| formula | system | functional | d_min(N_ads-Ti_surf) [Å] | maximum change in Si–N bond length upon adsorption [Å] | maximum change in C–N bond length upon adsorption [Å] |
|---|---|---|---|---|---|
| SiMe3(NMe2) adsorbed on bare TiC(100) | coverage 0.82 per nm², intact | r2SCAN+rVV10 | 2.56 | 0.062 | 0.028 |